IrRhIn2 (Pmmm) was studied in HSE06, where its calculated energy band gap equals 0.00 eV.
InAl3As2Sb2 (R3m) was studied in AM05, where its electron effective mass m* equals 0.05 m_e.
AlBAsSb (Pmm2) (uniaxial [001] strain of +1.5%) was studied in PBEsol, where its electronic DOS in a window of about ±0.2 eV centered on the Fermi energy equals 0.098 states/eV per atom, its strain energy equals 1.779 meV per atom and its σ (uniaxial, tension positive) equals 1.785 GPa.
GeSb4STe6 (P-3m1) was studied in r2SCAN+rVV10 (remark: doubtful: the gap is so narrow that the bands may be inverted), where its electron effective mass m* equals 0.12 m_e.
Within r2SCAN+SOC, Ga4PN2Sb (P-4m2) is found to have a mean atomic volume of 17.1 Å3/atom.
Within r2SCAN, FrKBrCl (P2/m) is found to have an ε(0) of 5.8.
Within r2SCAN, Rb2HfBr4I2 (C2/m) (uniaxial [010] strain of -1.2%) is found to have a strain energy of 0.300 meV per atom and a σ (uniaxial, tension positive) of -0.216 GPa.
Ta4Cr (R-3m) was studied in r2SCAN, where its electronic DOS in a window of about ±0.2 eV centered on the Fermi energy equals 1.058 states/eV per atom.
Within r2SCAN, Sn2GeSi5 (P3m1) is found to have a mean atomic volume of 23.9 Å3/atom.
Within HSE06, MgPt3In2 (P-3m1) is found to have a calculated energy band gap of 0.00 eV.
Zn4S3Se (P3m1) was studied in Stillinger-Weber (force field), where its mean atomic volume equals 20.6 Å3/atom.
Within r2SCAN+D3(BJ), silicon carbide (SiC) (Cmmm) (at 9 gigapascals) is found to have a unit-cell parameter a of 3.593 Å, a unit cell dimension b of 9.562 Å, a c lattice constant of 3.094 Å, a ρ of 2.505 g/cm^3, a mean nearest-neighbor separation of 1.601 Å and a d_min(C–first shell) of 1.363 Å. Measurements on SiC (mixed 4H and 6H, P63mc) at ambient pressure find a density of 3.21 g/cm³ (ceramic, sintered with 1.5 wt% C added, about 0.6 wt% O in powder).